Computed values

Task: estimate the r2SCAN meta-GGA result for tetragonal Zr-Ti-Co-Rh compound Zr2Ti5Co2Rh (P4/mbm).
Answer: electronic density of states at the Fermi level N(E_F) 0.91 per eV per atom

Task: estimate the r2SCAN meta-GGA result for cubic La-Ir-Sn compound La12Ir6Sn (Im-3).
Answer: electronic density of states at the Fermi level N(E_F) 0.49 per eV per atom

Task: estimate the r2SCAN meta-GGA result for cubic Ti-Re-Os compound Ti2ReOs (Fm-3m).
Answer: electronic density of states at the Fermi level N(E_F) 0.68 per eV per atom

Task: estimate the r2SCAN meta-GGA result for orthorhombic Ca-Pt-Ga compound Ca2Pt2Ga (Immm).
Answer: electronic density of states at the Fermi level N(E_F) 0.40 per eV per atom